Relaxed structures from a DFT study of Ge on As's site at the Ga core of the 90° Shockley partial in GaAs (F-43m)

They can include metastable forms and reference structures, such as a clean host or a free molecule. Learned potentials proposed many of the starting structures, and made any amorphous part.

The defect in the dipole's cell (As287Ga288Ge, charge -1), relaxed in r2SCAN:
576
Lattice="19.6274 -19.6999 0.0151 21.968 19.6999 -0.0305 0 0 16.0337" pbc="T T T"
Ga 22.726 -15.998 0.01
As 15.682 -13.53 0.009
As 22.625 -13.54 0.007
Ga 18.004 -12.706 0.01
As 10.983 -10.247 0.023
As 17.97 -10.247 0.008
Ga 20.289 -9.432 0.005
As 20.324 -6.973 0.006
As 27.2 -6.99 0
Ga 22.639 -6.152 0.002
Ga 29.503 -6.201 0.019
Ga 8.602 -6.103 0.028
As 15.837 -3.675 0.008
As 22.765 -3.691 0.001
As 29.561 -3.743 0.012
As 8.51 -3.648 0.009
Ga 3.81 -2.868 0.015
Ga 18.185 -2.874 -0.005
Ga 25.082 -2.862 -0.007
As 18.535 -0.426 0.003
Ga 1.108 0.414 0.021
As 35.446 2.83 0.003
As 21.141 2.87 -0.004
As 14.357 2.992 -0.008
Ga 16.637 3.745 0.001
Ga 23.469 3.708 -0.007
Ga 37.759 3.714 -0.013
As 30.602 6.109 0.031
As 16.709 6.183 0.006
As 23.581 6.163 -0.003
Ga 19.001 6.989 -0.002
Ga 25.91 6.979 0.002
Ga 32.94 6.968 -0.001
As 12.132 9.408 -0.013
As 19.021 9.437 0.003
As 25.946 9.439 -0.002
Ga 14.427 10.202 0.026
Ga 21.318 10.264 -0.006
Ga 28.273 10.268 0.012
As 21.278 12.72 -0.01
As 28.249 12.73 -0.006
Ga 16.685 13.463 -0.009
Ga 23.582 13.544 -0.012
As 23.47 15.999 -0.022
Ga 18.846 16.799 -0.02
As 3.447 -0.416 0.077
Ga 7.915 0.396 0.054
Ga 30.585 3.626 0.085
As 14.402 12.643 0.068
Ga 31.87 -3.014 0.215
Ga 13.891 0.604 0.285
As 32.427 -0.625 0.723
Ga 11.638 0.589 1.312
As 34.721 -0.614 1.742
Ge 12.233 -3.553 1.845
Ga 12.185 -5.992 1.926
As 28.79 -0.472 1.949
Ga 24.323 0.427 1.933
As 10.97 2.924 1.895
Ga 8.704 7.008 1.945
As 16.983 -16.815 2.011
Ga 19.29 -15.984 2.015
As 19.172 -13.532 2.011
As 26.046 -13.507 1.988
Ga 14.475 -12.736 2.015
Ga 21.478 -12.714 2.009
As 14.467 -10.259 2.008
As 21.44 -10.259 2.006
As 28.305 -10.259 1.988
Ga 30.614 -9.511 2.001
Ga 9.812 -9.377 2.029
Ga 16.8 -9.424 2.013
Ga 23.741 -9.433 2.006
As 30.604 -7.082 2.008
As 16.836 -6.959 2.018
As 23.769 -6.98 2.005
As 9.84 -6.9 2.016
Ga 26.072 -6.174 2.001
Ga 19.171 -6.149 2.011
As 5.024 -3.668 2.027
As 19.305 -3.689 2.016
As 26.166 -3.716 1.998
Ga 35.103 -3.034 2.008
Ga 21.638 -2.859 2.001
Ga 28.469 -2.93 2.013
Ga 14.61 -2.811 1.972
As 21.971 -0.41 1.984
Ga 17.498 0.414 2.033
Ga 39.273 0.432 1.971
As 4.24 2.869 1.998
As 17.72 2.871 2.005
As 24.635 2.873 1.987
Ga 34.156 3.582 2.008
Ga 20.018 3.7 2.004
Ga 27.005 3.672 1.997
Ga 6.495 3.75 1.96
Ga 13.211 3.813 1.97
As 27.086 6.14 2
As 34.102 6.08 1.994
As 13.269 6.235 2.001
As 20.128 6.155 2.003
Ga 29.433 6.948 2.041
Ga 15.572 6.981 2.01
Ga 22.434 6.989 2.002
As 15.579 9.418 2.025
As 22.471 9.447 2.001
As 29.46 9.43 2.014
Ga 17.868 10.239 2.008
Ga 24.785 10.274 2.001
As 17.829 12.687 2.007
As 24.76 12.734 1.995
Ga 20.114 13.523 1.996
Ga 27.081 13.572 2.001
As 20.001 15.977 1.983
Ga 22.282 16.816 1.98
As 21.956 19.273 1.985
Ga 32.888 -6.303 2.115
Ga 7.355 -2.803 2.062
As 15.228 -0.408 2.063
Ga 4.656 0.419 2.064
As 31.708 2.776 2.138
As 32.853 -3.871 2.239
As 7.034 -0.344 2.199
Ga 31.033 0.402 2.453
As 11.762 -0.364 3.647
Ga 11.214 -2.784 3.886
As 38.074 -0.429 3.913
Ga 27.644 0.409 3.903
Ga 35.692 0.419 3.88
Ga 9.861 3.796 3.921
As 9.845 6.23 3.941
As 20.441 -16.825 4.017
Ga 22.735 -15.997 4.02
As 15.678 -13.541 4.014
As 22.62 -13.546 4.013
Ga 18.002 -12.714 4.013
Ga 24.912 -12.724 4.007
As 10.984 -10.255 4.023
As 17.972 -10.257 4.011
As 24.865 -10.276 4.007
Ga 27.16 -9.479 3.997
Ga 13.31 -9.374 4.008
Ga 20.29 -9.439 4.01
As 20.327 -6.982 4.008
As 27.158 -7.044 4.005
As 13.319 -6.899 3.968
Ga 29.466 -6.334 4.011
Ga 22.638 -6.153 4.006
Ga 15.67 -6.095 4.02
Ga 8.678 -5.992 4.017
As 29.46 -3.918 4.001
As 36.234 -3.768 4.031
As 22.761 -3.697 4.002
As 15.781 -3.63 4.011
As 8.693 -3.488 4.043
Ga 3.784 -2.88 4.018
Ga 18.152 -2.854 4.02
Ga 25.073 -2.874 3.998
As 3.444 -0.423 4.016
As 25.347 -0.42 3.973
Ga 1.129 0.42 3.994
Ga 14.056 0.394 4.037
Ga 20.869 0.418 4.024
As 28.148 2.832 4.025
As 14.288 2.871 3.958
As 21.154 2.871 4.004
As 35.416 2.861 3.996
As 7.576 2.993 3.988
Ga 16.579 3.683 4.001
Ga 23.483 3.704 3.996
Ga 37.756 3.703 3.977
As 16.681 6.139 4.012
As 23.594 6.165 4.001
Ga 12.136 7.013 4.003
Ga 18.979 6.961 4.006
Ga 25.924 6.991 4.002
Ga 32.942 6.956 4.008
As 12.127 9.442 4.009
As 19.009 9.414 4.007
As 25.968 9.459 4.001
Ga 14.436 10.192 4.038
Ga 21.306 10.251 4.005
Ga 28.3 10.307 4.008
As 21.269 12.707 4
As 28.307 12.788 3.999
Ga 16.685 13.481 4.019
Ga 23.572 13.533 3.996
As 23.452 15.987 3.987
Ga 18.848 16.819 3.98
As 18.527 -0.408 4.075
Ga 30.569 3.618 4.132
As 30.597 6.103 4.073
As 14.42 12.622 4.078
Ga 31.668 -3.042 4.242
Ga 8.077 0.6 4.287
As 31.154 -0.637 4.77
Ga 10.319 0.6 5.325
As 28.851 -0.62 5.762
As 34.776 -0.478 5.927
Ga 39.251 0.42 5.928
As 10.938 2.927 5.909
As 16.961 -16.824 6.015
Ga 19.275 -15.996 6.019
As 19.163 -13.541 6.02
As 26.045 -13.507 6.024
Ga 14.513 -12.699 6.019
Ga 21.472 -12.724 6.019
As 21.432 -10.268 6.016
As 28.308 -10.261 6.001
As 14.489 -10.236 6.005
Ga 30.609 -9.486 6.03
Ga 9.822 -9.381 6.026
Ga 16.818 -9.418 6.014
Ga 23.733 -9.444 6.009
As 30.602 -7.054 6.038
As 16.855 -6.961 6.005
As 23.755 -6.994 6.012
As 9.833 -6.893 6.024
Ga 19.187 -6.15 6.013
Ga 26.059 -6.203 6.01
Ga 12.186 -6.04 5.995
As 26.128 -3.756 6.011
As 4.988 -3.7 6.02
As 19.322 -3.696 6.008
As 12.226 -3.554 6.012
Ga 28.425 -3.025 5.985
Ga 21.653 -2.865 6.011
Ga 35.076 -2.942 6.018
Ga 7.297 -2.822 6.006
Ga 14.643 -2.788 6.044
As 21.99 -0.417 6.018
Ga 24.305 0.44 5.998
As 4.236 2.874 6.012
As 17.695 2.863 6.011
As 24.62 2.885 6.009
Ga 13.23 3.71 5.969
Ga 20.01 3.685 6.004
Ga 26.975 3.703 6.002
Ga 34.236 3.696 6.038
Ga 6.502 3.751 6.017
As 20.121 6.146 6.009
As 13.256 6.161 5.992
As 27.078 6.163 6.014
As 34.156 6.157 6.01
Ga 8.709 6.999 5.963
Ga 15.552 6.956 6.018
Ga 22.431 6.976 6.005
Ga 29.421 6.981 6.048
As 15.572 9.4 6.039
As 22.467 9.434 6.007
As 29.459 9.456 6.021
Ga 17.866 10.22 6.012
Ga 24.782 10.258 6.005
As 17.836 12.666 6.01
As 24.748 12.716 6
Ga 20.114 13.529 6.002
Ga 27.066 13.547 5.996
As 20.002 15.987 5.989
Ga 22.286 16.825 5.99
As 21.974 19.285 5.964
Ga 32.896 -6.292 6.092
As 6.75 -0.407 6.093
Ga 4.474 0.41 6.054
Ga 17.322 0.414 6.069
As 32.865 -3.857 6.172
As 14.932 -0.333 6.193
As 31.909 2.828 6.152
Ga 32.55 0.446 6.459
As 10.199 -0.388 7.636
Ga 10.823 -2.777 7.913
As 25.508 -0.419 7.939
Ga 27.898 0.421 7.898
Ga 35.929 0.394 7.883
Ga 9.873 3.771 7.927
As 20.433 -16.826 8.026
Ga 22.726 -15.999 8.026
As 15.683 -13.532 8.026
As 22.625 -13.541 8.023
Ga 18.005 -12.708 8.027
Ga 24.908 -12.681 8.015
As 10.984 -10.245 8.036
As 17.972 -10.249 8.023
As 24.879 -10.237 8.015
Ga 13.32 -9.409 8.012
Ga 20.292 -9.434 8.022
Ga 27.182 -9.438 8.005
As 20.327 -6.975 8.021
As 27.201 -6.989 8.016
As 13.357 -6.939 7.985
Ga 22.642 -6.152 8.019
Ga 29.504 -6.201 8.035
Ga 8.603 -6.11 8.03
Ga 15.707 -6.137 8.014
As 36.224 -3.795 8.005
As 8.503 -3.655 8.032
As 15.834 -3.682 8.008
As 22.768 -3.692 8.018
As 29.562 -3.742 8.028
Ga 3.805 -2.868 8.034
Ga 18.192 -2.871 8.016
Ga 25.085 -2.862 8.01
As 18.534 -0.425 8.017
As 38.223 -0.436 7.965
Ga 1.106 0.414 8.038
Ga 20.852 0.42 8.001
As 35.446 2.829 8.02
As 7.63 2.876 7.999
As 21.141 2.87 8.013
As 28.186 2.861 7.983
As 14.358 2.997 8.008
Ga 16.639 3.746 8.016
Ga 23.47 3.709 8.011
Ga 37.76 3.712 8.004
As 30.603 6.111 8.047
As 9.839 6.206 7.964
As 16.709 6.183 8.023
As 23.581 6.164 8.015
Ga 12.137 6.976 7.993
Ga 19.001 6.989 8.015
Ga 25.911 6.98 8.019
Ga 32.942 6.968 8.016
As 12.131 9.409 8.004
As 19.021 9.436 8.02
As 25.948 9.44 8.015
Ga 14.427 10.203 8.043
Ga 21.317 10.264 8.011
Ga 28.275 10.267 8.026
As 21.278 12.719 8.008
As 28.249 12.73 8.01
Ga 16.685 13.463 8.008
Ga 23.581 13.543 8.005
As 23.466 15.998 7.997
Ga 18.845 16.799 7.996
As 3.445 -0.416 8.093
Ga 7.91 0.392 8.073
Ga 30.587 3.627 8.102
As 14.401 12.643 8.085
Ga 31.871 -3.014 8.232
Ga 13.888 0.611 8.281
As 32.428 -0.625 8.74
Ga 11.644 0.602 9.321
As 34.721 -0.614 9.759
As 12.245 -3.566 9.867
Ga 24.326 0.428 9.95
As 10.97 2.928 9.912
As 16.984 -16.818 10.027
Ga 19.29 -15.985 10.031
As 19.173 -13.534 10.027
As 26.045 -13.507 10.004
Ga 14.476 -12.74 10.031
Ga 21.48 -12.716 10.025
As 14.47 -10.26 10.023
As 21.442 -10.261 10.022
As 28.304 -10.257 10.006
Ga 30.614 -9.51 10.018
Ga 9.822 -9.38 10.046
Ga 16.805 -9.43 10.029
Ga 23.743 -9.434 10.023
As 30.604 -7.081 10.025
As 16.844 -6.964 10.033
As 23.771 -6.981 10.021
As 9.832 -6.891 10.033
Ga 19.179 -6.152 10.027
Ga 26.074 -6.174 10.017
Ga 12.187 -6.047 9.958
As 5.023 -3.668 10.044
As 19.309 -3.692 10.033
As 26.169 -3.716 10.014
Ga 35.103 -3.034 10.024
Ga 21.644 -2.859 10.018
Ga 28.471 -2.93 10.03
Ga 14.689 -2.814 9.995
As 28.791 -0.472 9.966
As 21.973 -0.409 10.002
Ga 17.498 0.406 10.048
Ga 39.272 0.431 9.987
As 4.239 2.869 10.015
As 17.715 2.866 10.021
As 24.637 2.875 10.004
Ga 34.157 3.581 10.025
Ga 20.016 3.696 10.02
Ga 27.008 3.675 10.014
Ga 6.494 3.75 9.976
Ga 13.212 3.814 9.987
As 27.089 6.143 10.017
As 34.103 6.08 10.011
As 13.269 6.235 10.019
As 20.126 6.153 10.02
Ga 8.703 7.011 9.963
Ga 15.572 6.98 10.027
Ga 22.433 6.987 10.019
As 15.579 9.417 10.042
As 22.471 9.446 10.018
As 29.465 9.438 10.031
Ga 17.867 10.238 10.025
Ga 24.786 10.274 10.018
As 17.828 12.687 10.024
As 24.761 12.734 10.013
Ga 20.113 13.523 10.013
Ga 27.082 13.572 10.018
As 19.999 15.976 10.001
Ga 22.279 16.815 9.998
As 21.955 19.272 10.001
Ga 32.888 -6.303 10.132
Ga 7.351 -2.796 10.082
As 15.209 -0.401 10.078
Ga 4.649 0.419 10.081
Ga 29.438 6.952 10.058
As 7.03 -0.341 10.218
As 31.709 2.776 10.155
As 32.852 -3.871 10.256
Ga 31.034 0.402 10.47
As 11.753 -0.364 11.65
Ga 11.209 -2.76 11.932
As 38.073 -0.429 11.931
Ga 27.646 0.409 11.92
Ga 35.692 0.418 11.897
Ga 9.859 3.799 11.94
As 20.441 -16.825 12.034
Ga 22.734 -15.997 12.037
As 15.681 -13.546 12.028
As 22.62 -13.546 12.03
Ga 18.003 -12.717 12.029
Ga 24.911 -12.723 12.024
As 10.984 -10.256 12.044
As 17.975 -10.259 12.028
As 24.866 -10.276 12.024
Ga 27.16 -9.478 12.015
Ga 13.311 -9.382 12.02
Ga 20.293 -9.441 12.026
As 20.331 -6.984 12.026
As 27.158 -7.044 12.023
As 13.327 -6.897 11.999
Ga 29.466 -6.334 12.028
Ga 22.642 -6.154 12.023
Ga 15.684 -6.108 12.036
Ga 8.681 -5.996 12.049
As 29.46 -3.918 12.018
As 36.233 -3.768 12.049
As 22.765 -3.698 12.018
As 15.781 -3.642 12.048
Ga 3.781 -2.879 12.035
Ga 18.161 -2.852 12.034
Ga 25.076 -2.874 12.014
As 3.44 -0.423 12.033
As 25.348 -0.42 11.99
Ga 1.126 0.42 12.011
Ga 20.869 0.418 12.04
As 28.149 2.832 12.041
As 14.284 2.864 11.975
As 21.153 2.871 12.021
As 35.417 2.86 12.012
As 7.574 2.996 12.005
Ga 16.577 3.678 12.02
Ga 23.483 3.704 12.013
Ga 37.758 3.699 11.993
As 16.679 6.135 12.029
As 9.845 6.232 11.958
As 23.595 6.166 12.017
Ga 12.135 7.013 12.02
Ga 18.977 6.958 12.023
Ga 25.925 6.992 12.019
Ga 32.943 6.954 12.025
As 12.127 9.442 12.026
As 19.008 9.412 12.024
As 25.97 9.461 12.018
Ga 21.305 10.25 12.022
Ga 28.303 10.307 12.028
As 21.269 12.706 12.017
As 28.309 12.79 12.017
Ga 16.685 13.481 12.036
Ga 23.571 13.532 12.013
As 23.451 15.986 12.003
Ga 18.847 16.818 11.998
As 8.702 -3.491 12.051
As 18.523 -0.408 12.093
Ga 14.052 0.387 12.069
Ga 30.57 3.618 12.149
As 30.598 6.104 12.09
Ga 14.436 10.192 12.055
As 14.419 12.622 12.095
Ga 31.669 -3.042 12.26
Ga 8.073 0.604 12.304
As 31.155 -0.637 12.787
Ga 10.309 0.595 13.352
As 28.852 -0.62 13.779
As 34.776 -0.478 13.945
Ga 39.25 0.42 13.945
As 10.939 2.923 13.92
As 16.961 -16.825 14.033
Ga 19.275 -15.996 14.037
As 19.162 -13.541 14.038
As 26.044 -13.505 14.041
Ga 14.514 -12.702 14.031
Ga 21.471 -12.724 14.036
As 21.432 -10.268 14.035
As 28.307 -10.261 14.019
As 14.491 -10.241 14.016
Ga 30.608 -9.486 14.047
Ga 9.822 -9.381 14.05
Ga 16.819 -9.42 14.029
Ga 23.733 -9.444 14.027
As 16.857 -6.962 14.027
As 23.755 -6.994 14.03
Ga 19.188 -6.151 14.028
Ga 26.059 -6.203 14.028
Ga 12.188 -6.043 14.03
As 26.128 -3.755 14.028
As 4.994 -3.698 14.029
As 19.324 -3.696 14.023
As 12.221 -3.56 14.024
Ga 28.425 -3.025 14.002
Ga 21.654 -2.865 14.024
Ga 35.076 -2.943 14.035
Ga 7.306 -2.817 14.038
As 21.989 -0.417 14.034
Ga 24.304 0.439 14.014
As 4.235 2.875 14.029
As 17.693 2.86 14.03
As 24.62 2.885 14.025
Ga 13.231 3.707 13.989
Ga 20.008 3.684 14.022
Ga 26.975 3.703 14.019
Ga 6.501 3.754 14.035
As 20.12 6.145 14.026
As 13.256 6.159 14.008
As 27.078 6.163 14.031
As 34.157 6.156 14.027
Ga 8.709 6.999 13.98
Ga 15.552 6.955 14.035
Ga 22.431 6.975 14.021
As 22.467 9.434 14.023
As 29.459 9.456 14.04
Ga 17.865 10.219 14.028
Ga 24.782 10.258 14.022
As 17.836 12.666 14.027
As 24.749 12.717 14.016
Ga 20.114 13.529 14.019
Ga 27.067 13.549 14.016
As 20.002 15.987 14.006
Ga 22.286 16.825 14.007
As 21.974 19.285 13.982
As 30.602 -7.054 14.056
As 9.833 -6.894 14.051
Ga 32.896 -6.292 14.109
Ga 14.635 -2.797 14.082
As 6.749 -0.403 14.11
Ga 4.473 0.411 14.07
Ga 17.318 0.411 14.092
Ga 34.236 3.696 14.054
Ga 29.421 6.981 14.066
As 15.572 9.398 14.055
As 32.865 -3.857 14.19
As 14.928 -0.341 14.219
As 31.909 2.828 14.169
Ga 32.55 0.446 14.476
As 10.193 -0.391 15.648
Ga 27.896 0.421 15.915
Ga 35.929 0.394 15.9
Ga 9.875 3.765 15.944
As 20.433 -16.826 16.043
Ga 24.907 -12.681 16.033
As 24.878 -10.236 16.033
Ga 13.322 -9.414 16.022
Ga 27.182 -9.438 16.022
As 13.357 -6.957 16.008
Ga 15.696 -6.129 16.03
As 36.225 -3.794 16.022
Ga 10.846 -2.773 15.991
As 25.506 -0.42 15.956
As 38.224 -0.436 15.982
Ga 20.849 0.419 16.017
As 7.629 2.879 16.015
As 28.185 2.859 16
As 9.84 6.202 15.978
Ga 12.137 6.975 16.01
